Calculated properties

formula, space group, method, atomic volume [A^3/atom]
CsLiBrCl, P4/nmm, r2SCAN+rVV10, 29.7